{"formula": "monoclinic Fe9CoPt2 intermetallic", "sg": "C2/m, monoclinic", "xc": "WC", "total magnetic moment per atom [μB/atom]": 2.3}
{"formula": "rhombohedral Fe3Cu2 intermetallic", "sg": "R-3m, rhombohedral", "xc": "r2SCAN meta-GGA", "remark": "not the ground state", "total magnetic moment per atom [μB/atom]": 1.7}
{"formula": "Heusler NbCo2Al", "sg": "Fm-3m, cubic", "case": "parallel (FM) spin order", "xc": "DFT (PBEsol)", "total magnetic moment per atom [μB/atom]": 0.5, "expt.": "NbCo2Al (L2_1, Fm-3m): saturation moment per atom 0.338 μB"}
{"formula": "tetragonal FeNi2Ga intermetallic", "sg": "P4/mmm, tetragonal", "xc": "HISS", "total magnetic moment per atom [μB/atom]": 1.0, "expt.": "FeNi2Ga (orthorhombic martensite): saturation moment per atom 0.792 μB (5 K)"}
{"formula": "TaVSi6C8", "sg": "Pm", "case": "-1.5% uniaxial strain along [100]", "xc": "optB88-vdW", "total magnetic moment per atom [μB/atom]": 0.1}
{"formula": "TiCoCu", "sg": "I4mm", "xc": "TPSS", "total magnetic moment per atom [μB/atom]": 0.0}
{"formula": "tetragonal Cu2RhCo4Ni intermetallic", "sg": "P4/mmm, tetragonal", "xc": "HSE06 hybrid DFT", "total magnetic moment per atom [μB/atom]": 1.2}
{"formula": "rhombohedral zinc iron chromium oxide (ZnFe2CrO6)", "sg": "R3, rhombohedral", "xc": "HSE06 hybrid DFT", "total magnetic moment per atom [μB/atom]": 0.4}
{"formula": "tetragonal barium nickel phosphide (Ba2NiP2)", "sg": "I4/mmm, tetragonal", "xc": "DFT (PBEsol)", "total magnetic moment per atom [μB/atom]": 0.2}
{"formula": "tetragonal uranium gold phosphide (UAuP2)", "sg": "I4/mmm, tetragonal", "xc": "HISS", "remark": "doubtful", "total magnetic moment per atom [μB/atom]": 0.5}
{"formula": "tetragonal Hf5Mn4Fe intermetallic", "sg": "P4/mmm, tetragonal", "xc": "DFT (PBEsol)", "total magnetic moment per atom [μB/atom]": 0.3}
{"formula": "Lu2IrCo", "sg": "P4/mmm", "xc": "revTPSS", "remark": "doubtful: the cell may not be fully relaxed", "total magnetic moment per atom [μB/atom]": 0.1}